Formula  Space group  Case  Functional  Remark  Result
orthorhombic MnInGaO$_{4}$  Imma  -  r2SCAN+U  may be too low, without LO-TO splitting  highest phonon frequency 676 cm-1
orthorhombic ZnBeSe$_{2}$  Pna2$_{1}$  valence-band holes  HSE06 with spin–orbit coupling  -  Seebeck coefficient at 900 K (doping 1e+18 per cm³) 642 μV/K; Seebeck coefficient at 900 K (doping 1e+19 per cm³) 444 μV/K; Seebeck coefficient at 900 K (doping 1e+20 per cm³) 255 μV/K; Seebeck coefficient at 900 K (doping 1e+21 per cm³) 103 μV/K
orthorhombic NiCoF$_{4}$  Cmmm  at a temperature of 300 K  r2SCAN+U  -  lattice thermal conductivity (a) 11 W/(m K); lattice thermal conductivity (b) 9.5 W/(m K); lattice thermal conductivity (c) 18 W/(m K)
tetragonal Cu$_{2}$FeInSe$_{4}$  I$\bar{4}$2m  -  r²SCAN  without LO-TO splitting  highest zone-center phonon frequency 257 cm-1
orthorhombic ordered BaTe$_{0.75}$Se$_{0.25}$  Cmmm  -  r2SCAN+rVV10  -  mean on site force constant (Ba) 61 N/m; mean on site force constant (Te) 59 N/m; mean on site force constant (Se) 45 N/m
trigonal AgInP$_{2}$Se$_{6}$  P$\bar{3}$1c  -  r2SCAN+rVV10  -  energy above hull 0.0 meV/atom; cohesive energy 3.23 eV/atom; density 5.14 g/cm³
orthorhombic CaPtSn  Pnma  -  r²SCAN  without LO-TO splitting  highest zone-center phonon frequency 210 cm-1
tetragonal BaTe$_{2}$  I4/mcm  -  r2SCAN+rVV10  -  percent change of axes for 1 percent of volume (a) 0.29; percent change of axes for 1 percent of volume (c) 0.42
RuPS  P21/c  -  r²SCAN  -  volume 15.0 Å³/atom
hexagonal LiBaSb  P6$_{3}$/mmc  -  HSE06 with spin–orbit coupling  -  undoped Seebeck coefficient with scattering by density of states (600 K) 550 μV/K; undoped Seebeck coefficient with scattering by density of states (900 K) 374 μV/K
Cu3Au-type Mn$_{3}$Sb  -  -  GGA-PBEsol  -  phonon-limited resistivity at 300 K 33.0 μΩ cm
CaFeNiAs2  I-4m2  As 3d core level, reference: arsenic, in space group 166  r²SCAN  -  binding energy from the Fermi level 40.61 eV; binding energy shift -1.09 eV; initial state part of the shift -0.92 eV; screening part of the shift -0.18 eV